Simulation summary

Q: What does DFT (r2SCAN) give for Cu2AgInP2O8 in No. 12?
A: The theoretical bandgap energy is 1.4 eV.

Task: estimate the HSE12s result for YRu2Ga2C in No. 123.
Answer: density of electronic states g(E) within roughly 0.4 eV on either side of the Fermi level 0.330 states/eV per atom

Task: estimate the DFT (PBEsol) result for SnSi2Ge3 in No. 20.
Answer: G_H 46.83 GPa, VRH Young's modulus 115.1 GPa, isotropic Poisson ratio (VRH) 0.229, Vickers hardness (empirical model) 7.072 GPa, longitudinal wave velocity of the polycrystalline aggregate 5.364 km/s and isotropic aggregate V_S 3.182 km/s

Q: What does DFT (PBEsol) give for Ca2PdAl3 in No. 194?
A: The density of electronic states g(E) within roughly 0.4 eV on either side of the Fermi level is 0.422 states/eV per atom.

Q: What does optB86b-vdW give for a 2D slab of BiAs3S6 in No. 11 (2L)?
A: The ionisation energy is 5.3 eV.

Q: What does DFT (PBEsol) give for CaPdZnGa in R3m?
A: The density of electronic states g(E) within roughly 0.2 eV on either side of the Fermi level is 0.502 states/eV per atom and the mean Fermi velocity ⟨v_F⟩ is 5.789 10⁵ m/s.

Task: estimate the hybrid DFT (HSE06) result for BeZn2Se2Te in No. 156.
Answer: theoretical bandgap energy 2.3 eV

Task: estimate the rev-vdW-DF2 result for NaH2I in No. 11 (remark: doubtful).
Answer: directionally averaged hole effective mass (harmonic mean) 1.295 mₑ